{"formula": "Al₈Cr₃Te₁₆", "sg": "#164", "xc": "r²SCAN+rVV10", "volume [Å³ per atom]": 30.4}